Calculated properties

At the DFT (r2SCAN) level, Hf2Ge in I4/mcm, No. 140 shows a plasma energy in r2SCAN of 3.82 eV, a resistivity at 300 K of a square wire 8 nm wide in r2SCAN of 20.2 μΩ cm, a phonon-limited resistivity at 77 K by Ziman's formula in r2SCAN of 3.94 μΩ cm, a Drude lifetime of the electrons at 300 K in r2SCAN of 14.6 fs, a rise of the phonon-limited resistivity with temperature at 300 K in r2SCAN of 0.355 % per K and a ratio of the highest to the lowest resistivity by direction in r2SCAN of 2.61.
According to DFT (r2SCAN), Ga2Zr in Cmmm, No. 65 has a plasma energy in r2SCAN of 4.20 eV, a resistivity at 300 K of a square wire 8 nm wide in r2SCAN of 30.8 μΩ cm, a phonon-limited resistivity at 77 K by Ziman's formula of 3.22 μΩ cm, a Drude lifetime of the electrons at 300 K in r2SCAN of 13.4 fs, a rise of the phonon-limited resistivity with temperature at 300 K in r2SCAN of 0.362 % per K and a ratio of the highest to the lowest resistivity by direction in r2SCAN of 1.74.
According to the bands' velocities (r2SCAN, with PBEsol's spin-orbit correction), Sn4AgSe5 in I4/m, No. 87 has a plasma energy in r2SCAN of 3.21 eV.
According to the bands' velocities (r2SCAN, with PBEsol's spin-orbit correction), Re3Ta5 in P4/mmm, No. 123 has a plasma energy in r2SCAN of 5.03 eV.
At the the bands' velocities (r2SCAN, with PBEsol's spin-orbit correction) level, Hf4N3 in R-3m, No. 166 (spin-orbit: if heavy) shows a plasma energy in r2SCAN of 4.18 eV.
At the DFT (r2SCAN) level, NdRe2Ge2 in C2/m shows a plasma energy in r2SCAN of 2.37 eV, a resistivity at 300 K of a square wire 8 nm wide in r2SCAN of 76.2 μΩ cm, a phonon-limited resistivity at 77 K by Ziman's formula in r2SCAN of 12.27 μΩ cm, a Drude lifetime of the electrons at 300 K in r2SCAN of 12.2 fs, a rise of the phonon-limited resistivity with temperature at 300 K of 0.357 % per K and a ratio of the highest to the lowest resistivity by direction in r2SCAN of 5.69.
According to DFT (r2SCAN), Sn3Ag8 in C2/m, No. 12 has a plasma energy in r2SCAN of 6.06 eV, a resistivity at 300 K of a square wire 8 nm wide in r2SCAN of 25.8 μΩ cm, a phonon-limited resistivity at 77 K by Ziman's formula in r2SCAN of 3.32 μΩ cm, a Drude lifetime of the electrons at 300 K in r2SCAN of 8.8 fs, a rise of the phonon-limited resistivity with temperature at 300 K in r2SCAN of 0.341 % per K and a ratio of the highest to the lowest resistivity by direction in r2SCAN of 1.80.
At the DFT (r2SCAN) level, ordered Hf0.2Zr0.8C in I4/mmm, No. 139 shows a plasma energy in r2SCAN of 3.16 eV, a resistivity at 300 K of a square wire 8 nm wide in r2SCAN of 44.7 μΩ cm, a phonon-limited resistivity at 77 K by Ziman's formula in r2SCAN of 1.04 μΩ cm, a Drude lifetime of the electrons at 300 K in r2SCAN of 26.3 fs, a rise of the phonon-limited resistivity with temperature at 300 K of 0.505 % per K and a ratio of the highest to the lowest resistivity by direction in r2SCAN of 1.04.
According to the bands' velocities (r2SCAN, with PBEsol's spin-orbit correction), fluorite-type Sn2Pt has a plasma energy in r2SCAN of 5.41 eV.
According to DFT (r2SCAN), Pt4B3 in C2/c, No. 15 has a plasma energy in r2SCAN of 4.63 eV, a resistivity at 300 K of a square wire 8 nm wide in r2SCAN of 42.0 μΩ cm, a phonon-limited resistivity at 77 K by Ziman's formula in r2SCAN of 6.06 μΩ cm, a Drude lifetime of the electrons at 300 K in r2SCAN of 7.5 fs, a rise of the phonon-limited resistivity with temperature at 300 K of 0.370 % per K and a ratio of the highest to the lowest resistivity by direction in r2SCAN of 2.52.
At the DFT (r2SCAN) level, rock-salt vanadium carbide in Fm-3m, No. 225 shows a plasma energy in r2SCAN of 6.30 eV, a resistivity at 300 K of a square wire 8 nm wide in r2SCAN of 39.7 μΩ cm, a phonon-limited resistivity at 77 K by Ziman's formula in r2SCAN of 3.63 μΩ cm, a Drude lifetime of the electrons at 300 K in r2SCAN of 3.6 fs, a rise of the phonon-limited resistivity with temperature at 300 K in r2SCAN of 0.406 % per K and a ratio of the highest to the lowest resistivity by direction in r2SCAN of 1.00.
According to DFT (r2SCAN), In3MgSr in I-4m2, No. 119 has a plasma energy in r2SCAN of 4.27 eV, a resistivity at 300 K of a square wire 8 nm wide in r2SCAN of 36.6 μΩ cm, a phonon-limited resistivity at 77 K by Ziman's formula in r2SCAN of 4.02 μΩ cm, a Drude lifetime of the electrons at 300 K in r2SCAN of 14.1 fs, a rise of the phonon-limited resistivity with temperature at 300 K in r2SCAN of 0.345 % per K and a ratio of the highest to the lowest resistivity by direction in r2SCAN of 2.17.
At the DFT (r2SCAN) level, GaTm4S2 in Cmcm, No. 63 shows a plasma energy in r2SCAN of 2.62 eV, a resistivity at 300 K of a square wire 8 nm wide in r2SCAN of 74.3 μΩ cm, a phonon-limited resistivity at 77 K by Ziman's formula in r2SCAN of 18.31 μΩ cm, a Drude lifetime of the electrons at 300 K in r2SCAN of 7.9 fs, a rise of the phonon-limited resistivity with temperature at 300 K of 0.349 % per K and a ratio of the highest to the lowest resistivity by direction in r2SCAN of 3.23.
At the DFT (r2SCAN) level, Sc5Se2 in C2/c, No. 15 shows a plasma energy in r2SCAN of 1.61 eV, a resistivity at 300 K of a square wire 8 nm wide in r2SCAN of 276.1 μΩ cm, a phonon-limited resistivity at 77 K by Ziman's formula in r2SCAN of 45.24 μΩ cm, a Drude lifetime of the electrons at 300 K in r2SCAN of 6.8 fs, a rise of the phonon-limited resistivity with temperature at 300 K in r2SCAN of 0.360 % per K and a ratio of the highest to the lowest resistivity by direction of 1.88.
According to the bands' velocities (r2SCAN, with PBEsol's spin-orbit correction), PtY2 in Pnma, No. 62 has a plasma energy in r2SCAN of 2.12 eV.
At the DFT (r2SCAN) level, Sc2PdCu2 in I4/mmm shows a plasma energy in r2SCAN of 4.48 eV, a resistivity at 300 K of a square wire 8 nm wide in r2SCAN of 17.0 μΩ cm, a phonon-limited resistivity at 77 K by Ziman's formula in r2SCAN of 2.46 μΩ cm, a Drude lifetime of the electrons at 300 K of 17.1 fs, a rise of the phonon-limited resistivity with temperature at 300 K in r2SCAN of 0.358 % per K and a ratio of the highest to the lowest resistivity by direction in r2SCAN of 2.51.
At the DFT (r2SCAN) level, Zr2AlN in P63/mmc shows a plasma energy in r2SCAN of 4.08 eV, a resistivity at 300 K of a square wire 8 nm wide in r2SCAN of 37.7 μΩ cm, a phonon-limited resistivity at 77 K by Ziman's formula in r2SCAN of 2.69 μΩ cm, a Drude lifetime of the electrons at 300 K of 11.9 fs, a rise of the phonon-limited resistivity with temperature at 300 K in r2SCAN of 0.401 % per K and a ratio of the highest to the lowest resistivity by direction in r2SCAN of 1.34.
At the DFT (r2SCAN) level, Ti2HfO in Cmmm, No. 65 shows a plasma energy in r2SCAN of 3.83 eV, a resistivity at 300 K of a square wire 8 nm wide in r2SCAN of 24.3 μΩ cm, a phonon-limited resistivity at 77 K by Ziman's formula in r2SCAN of 2.43 μΩ cm, a Drude lifetime of the electrons at 300 K in r2SCAN of 14.6 fs, a rise of the phonon-limited resistivity with temperature at 300 K in r2SCAN of 0.400 % per K and a ratio of the highest to the lowest resistivity by direction in r2SCAN of 2.34.
At the DFT (r2SCAN) level, V2C in P-3m1 shows a plasma energy in r2SCAN of 2.75 eV, a resistivity at 300 K of a square wire 8 nm wide in r2SCAN of 47.6 μΩ cm, a phonon-limited resistivity at 77 K by Ziman's formula in r2SCAN of 1.88 μΩ cm, a Drude lifetime of the electrons at 300 K in r2SCAN of 26.9 fs, a rise of the phonon-limited resistivity with temperature at 300 K in r2SCAN of 0.439 % per K and a ratio of the highest to the lowest resistivity by direction in r2SCAN of 1.21.
At the DFT (r2SCAN) level, Nd4As3Te in Cmmm, No. 65 shows a plasma energy in r2SCAN of 3.59 eV, a resistivity at 300 K of a square wire 8 nm wide in r2SCAN of 46.1 μΩ cm, a phonon-limited resistivity at 77 K by Ziman's formula of 4.05 μΩ cm, a Drude lifetime of the electrons at 300 K in r2SCAN of 15.9 fs, a rise of the phonon-limited resistivity with temperature at 300 K in r2SCAN of 0.355 % per K and a ratio of the highest to the lowest resistivity by direction in r2SCAN of 1.12.
At the DFT (r2SCAN) level, AgMgY in P-62m, No. 189 shows a plasma energy in r2SCAN of 3.85 eV, a resistivity at 300 K of a square wire 8 nm wide in r2SCAN of 28.0 μΩ cm, a phonon-limited resistivity at 77 K by Ziman's formula in r2SCAN of 6.59 μΩ cm, a Drude lifetime of the electrons at 300 K in r2SCAN of 9.7 fs, a rise of the phonon-limited resistivity with temperature at 300 K in r2SCAN of 0.350 % per K and a ratio of the highest to the lowest resistivity by direction of 1.97.
At the DFT (r2SCAN) level, Ir7Dy4Ge6 in Im-3m, No. 229 shows a plasma energy in r2SCAN of 2.52 eV, a resistivity at 300 K of a square wire 8 nm wide in r2SCAN of 69.8 μΩ cm, a phonon-limited resistivity at 77 K by Ziman's formula in r2SCAN of 6.74 μΩ cm, a Drude lifetime of the electrons at 300 K in r2SCAN of 18.0 fs, a rise of the phonon-limited resistivity with temperature at 300 K in r2SCAN of 0.361 % per K and a ratio of the highest to the lowest resistivity by direction in r2SCAN of 1.00.
At the DFT (r2SCAN) level, Ta5N6 in P63/mcm, No. 193 shows a plasma energy in r2SCAN of 3.06 eV, a resistivity at 300 K of a square wire 8 nm wide in r2SCAN of 123.0 μΩ cm, a phonon-limited resistivity at 77 K by Ziman's formula in r2SCAN of 20.69 μΩ cm, a Drude lifetime of the electrons at 300 K in r2SCAN of 3.7 fs, a rise of the phonon-limited resistivity with temperature at 300 K in r2SCAN of 0.402 % per K and a ratio of the highest to the lowest resistivity by direction of 1.40.
According to the bands' velocities (r2SCAN, with PBEsol's spin-orbit correction), Ru4TaSc3 in Im-3m, No. 229 (spin-orbit: if heavy) has a plasma energy in r2SCAN of 6.09 eV.